DFT results

GdCuAl2 (space group Cmmm), 155Gd Mössbauer spectrum; r2SCAN; Gd Mössbauer isomer shift with respect to a source in SmPd3: 0.48 mm/s; nuclear quadrupole coupling constant of gadolinium: 2.23 mm/s; V_zz at the Gd nucleus: 5.06 ×10²¹ V/m²; EFG asymmetry (Gd): 0.40
U2RaFr2O7 (space group I4/mmm, No. 139); r²SCAN+U; electron effective mass m_n* (density of states): 8.1 mₑ; conduction band effective density of states N_c at 300 K: 5.8e+20 cm⁻³; gap to the next-higher conduction band in the same spin channel: 0.00 eV; valence-band density-of-states effective mass: 37 mₑ; valence band effective density of states N_v at 300 K: 5.7e+21 cm⁻³; splitting between the top valence band and the next same-spin band: 0.00 eV
AcZn2AlSi (space group Imm2); r2SCAN; mean imaginary part of the interband dielectric function from 800 to 2500 nm: 39
Zn2MgLa3 (space group P4/mmm, No. 123); r2SCAN; product of resistivity and electron mean free path along the least favourable axis: 20.2 ×10⁻¹⁶ Ω m²